short-circuited TaN(111)/Pca2_1-Hf0.5Zr0.5O2(001)/TaN(111) heterostructure with each electrode terminated by its Ta plane, 8 cation planes thick, ordered alloy, rock-salt TaN strained to fit the film, abrupt single-domain model, polarization counted from cubic fluorite, with 1/2 O removed and 1/2 F added for each outermost cation at its top interface, at the bottom electrode
functional: RPBE on r2SCAN+rVV10 geometries
remark: the same calculation in r2SCAN+rVV10 missed its lab check; an electrode reconstructed; includes any change in the interface's bonding
change in electron Schottky barrier height on polarization reversal (P away from minus toward the electrode): -0.85 eV